Calculated properties

crystal & symmetry & system & theory & remark & result \\
\hline
InLiRb$_2$Cl$_6$ & P4/mmm, #123 & - & PET-OMat-S (machine-learned potential) & without LO-TO splitting & top optical phonon 313 cm⁻¹ \\
ordered ZnS$_{0.6}$Se$_{0.2}$Te$_{0.2}$ & R3m, #160 & - & DFT-LDA & - & lowest optical phonon at the zone centre (negative if imaginary) 35.07 cm⁻¹ \\
Mn4Ir3RhSi4 & Pm & - & GGA-PBE & - & calculated band gap 0.00 eV \\
TaInYKO$_6$ & P4mm, #99 & - & MACE-MPA-0+D3(BJ) (machine-learned potential) & - & volume 13.5 Å³ per atom \\
GeSiO4 & Pmn21 & +2.4% biaxial strain in the (001) plane, other dimensions held & GGA-PBEsol & - & calculated band gap 2.24 eV \\
PbCa$_2$F$_6$ & P$\bar{3}$m1, #164 & ε$_{biax}$ = +1% in the (11$\bar{2}$0) plane & SevenNet-0 (machine-learned potential) & - & energy relative to the unstrained cell 0.949 meV/atom; mean in-plane stress, positive in tension 0.984 GPa \\
NbScO$_4$ & P$\bar{4}$m2, #115 & - & GGA-PBE & - & hole mass (harmonic mean over directions) 1.404 m_e \\
ordered Sn$_{0.25}$Si$_{0.75}$O$_2$ & Immm, #71 & - & MACE-MPA-0 (machine-learned potential) & - & shear modulus (Hill average) 150.3 GPa; Young's modulus (Hill average) 375.1 GPa; Poisson's ratio (Hill average) 0.248; longitudinal speed of sound in a polycrystal 9.495 km/s; transverse speed of sound in a polycrystal 5.496 km/s; elastic Debye temperature 866.6 K \\
ScAl3N4 & Pm-3m & - & GGA-PBEsol & - & calculated smallest direct gap 1.998 eV \\
ordered Hf$_{0.8}$Zr$_{0.2}$C & R$\bar{3}$m, #166 & under biaxial strain of -2.25% in the (0001) plane, other dimensions fixed & GGA-PBEsol & - & density of states within about 0.2 eV of the Fermi level 0.143 states/eV per atom; energy relative to the unstrained cell 25.39 meV/atom; mean in-plane stress, positive in tension -15.24 GPa \\
ordered Ga$_{0.5}$Al$_{0.5}$P & P3m1, #156 & +0.8% [0001] uniaxial strain & GGA-PBE & - & lowest optical phonon at the zone centre (negative if imaginary) 92.56 cm⁻¹ \\
C5Si & P3m1 & - & GGA-PBEsol & - & static permittivity 7.9 \\
WVS2Se2 & P3m1 & +2% biaxial strain in the (0001) plane, other dimensions held & SCAN & - & density of states within about 0.2 eV of the Fermi level 0.128 states/eV per atom; spin polarisation near the Fermi level -25.85 %; largest spin moment on one atom 1.072 μB \\
Fe$_2$CdO$_4$ & I4$_1$/amd, #141 & ε$_{biax}$ = +1% in the (001) plane & GGA-PBE & - & net moment 0.00 μB per atom \\
ordered In$_{0.75}$Al$_{0.25}$Sb & P3m1, #156 & - & RPBE & - & volume 36.3 Å³ per atom \\
V$_3$Ta$_3$N$_4$ & P4mm, #99 & - & PET-OMat-S (machine-learned potential) & - & shear modulus (Hill average) 94.59 GPa; Young's modulus (Hill average) 256.1 GPa; elastic constant C11 475.6 GPa; elastic constant C12 255.9 GPa; elastic constant C13 173.9 GPa; elastic constant C33 477.9 GPa \\